| Compound | Symmetry | Method | Density ρ [g/cm³] | Mean nearest-neighbor separation [Å] | Lattice constant a [Å] | b [Å] | c-axis lattice parameter [Å] | Average distance from the Si site to its 6 nearest neighbors [Å] |
|---|---|---|---|---|---|---|---|---|
| Pb5SiO8 | P-1 | r2SCAN+rVV10 | 9.179 | 1.991 | 5.162 | 5.356 | 8.016 | 1.811 |